Simulation summary

An O atom (bonded to 1 In and 2 Ga at 1.82 to 2.26 Å) in low-density a-InGaZnO4 (ρ = 4.75 g/cm³) (undefected host, quenched structure no. 6) was studied in LAK on r²SCAN geometries (remark: such values missed their lab check; a learned potential made the glass), where its ¹⁷O quadrupole coupling constant (C_Q) equals 5.10 MHz.